We ran DFT-HSE06 on the C-O pair (C_N–O_i) in β-Si3N4 (charge +2, spin 1/2, on the N site with 3 Si at a mean 1.73 Å, about C1 symmetry, nucleus: Si with 3 N at 1.67 to 1.70 Å and 1 O at 1.78 Å, 2.62 Å from the atom with the most spin) (remark: the isotropic part lacks core polarization) and found that its ²⁹Si Fermi contact term is -31.3 MHz and its A_dip(²⁹Si) (A∥ = A_iso + 2A_dip) is -2.76 MHz. We ran PBEsol on HSE06 geometries on N at an interstitial site (N_i) in diamond cubic Si (Fd-3m, cubic) (charge 0, spin 1/2, about Cs symmetry, nucleus: Si with 4 Si at 2.36 to 2.45 Å, 5.66 Å from the atom with the most spin) (remark: the isotropic part lacks core polarization) and found that its ²⁹Si Fermi contact term is -79.1 MHz and its A_dip(²⁹Si) (A∥ = A_iso + 2A_dip) is -5.60 MHz. We ran DD-PBE0 on HSE06 geometries on F on O's site next to P on Si's site in alpha-quartz SiO2 (P3221) (charge -1, spin 1/2, about C1 symmetry, nucleus: Si with 4 O at 1.59 to 1.63 Å, 4.38 Å from the atom with the most spin) (remark: this charge is never the stable one; the isotropic part lacks core polarization) and found that its ²⁹Si Fermi contact term is -32.5 MHz and its A_dip(²⁹Si) (A∥ = A_iso + 2A_dip) is -1.54 MHz. We ran r²SCAN on HSE06 geometries on P on C's site next to a vacancy of C in 4H-SiC (P63mc) (4H polytype, charge 0, spin 1/2, on the hexagonal site of C and the quasi-cubic site of C, about Cs symmetry, nucleus: Si with 4 C at 1.88 to 1.90 Å, 3.11 Å from the atom with the most spin, mean of 2 alike) (remark: this charge is never the stable one; rough, as it's sensitive to the k-mesh; the isotropic part lacks core polarization) and found that its ²⁹Si Fermi contact term is -11.1 MHz and its A_dip(²⁹Si) (A∥ = A_iso + 2A_dip) is -2.42 MHz.